added carbon atom in amorphous Ir$_{45}$Ta$_{55}$, one periodic cell, energetically preferred site, d(Ta) = 2.11, 2.14, 2.19, 2.22, 2.34, 2.42 Å, ZPE-uncorrected by r2SCAN (remark: not checked against measurements; a learned potential made the glass) → solution energy per atom at the lowest-energy site, referenced to diamond -1.62 eV
TiN (Fm$\bar{3}$m), interstitial Ir atom ($\mathrm{Ir_{i}}$) by r2SCAN (remark: not checked against measurements) → heat of solution of Ir from bulk iridium 10.85 eV
shorted thin-film capacitor of wurtzite-structured ZnO(0001) with N-terminated VN(111) as top and bottom electrodes, monodomain ferroelectric 8 cation layers thick, rocksalt-structured VN strained to be commensurate with it, sharp interfaces by r2SCAN+rVV10 (remark: the same calculation in HSE06 missed its lab check; an electrode reconstructed; a band edge is near the Fermi level in r2SCAN+rVV10, so carriers may spill into the film) → Φ$_n$ (P pointing away from the interface) 1.10 eV, Schottky barrier for electrons Φ$_{Bn}$ (P toward the contact) 0.35 eV, φ$_{Bp}$ at the interface where P points from the electrode into the film 0.10 eV, p-type Schottky barrier with polarisation pointing towards the interface 0.84 eV
α-As$_2$Te$_3$, interstitial Mn atom ($\mathrm{Mn_{i}}$) by r2SCAN+rVV10 → QTAIM charge of the Mn atom with the defect in the +2 charge state 0.96 e, QTAIM charge of the Mn atom with the defect in the 0 charge state 0.88 e